## triclinic F12MnSb2 in P-1
r2SCAN+U+rVV10 results
largest on-site spin moment (sphere-integrated): 4.28 Bohr magnetons